DFT results

With DD-PBE0 on HSE06 geometries, we obtain for Pd on Mg's site in MgO [Fm-3m] (charge -1, spin 1/2, about D4h symmetry) a net spin on all the Mg atoms of 0.00 electrons, a net spin on all the O atoms of 0.20 electrons and a net spin on all the Pd atoms of 0.80 electrons.